DFT results

With HISS, we obtain for rhombohedral Zn3CdTe4 (R3m, rhombohedral) a theoretical Eg (direct) of 2.142 eV.
With HSEsol, we obtain for the (100) surface of Sc2Te3 (Fddd) (6.1 Å film) a theoretical Eg (direct) of 0.975 eV.
Calculations on a nanosheet of rhombohedral ZrTl2Br6 (R-3, rhombohedral) (1-layer slab) with rVV10 yield a theoretical Eg (direct) of 2.636 eV.
With LDA, we obtain for monoclinic ScSbSe2Te (Cm, monoclinic) a theoretical Eg (direct) of 0.401 eV.
Calculations on a slab cut parallel to the (010) plane of Pb2CaTe3 (roughly 10 angstroms thick) with r2SCAN yield a theoretical Eg (direct) of 1.510 eV.
With HSE12, we obtain for a (110)-oriented surface of monoclinic V2CaO6 (C2/c, monoclinic) (14.0 Å thick film) a theoretical Eg (direct) of 5.137 eV.
Calculations on monoclinic Zn3HgBe2S6 (C2, monoclinic) with HSE06 yield a theoretical Eg (direct) of 3.138 eV.
With HSE06+D3, we obtain for monoclinic AsP5 (Cm, monoclinic) a theoretical Eg (direct) of 0.845 eV.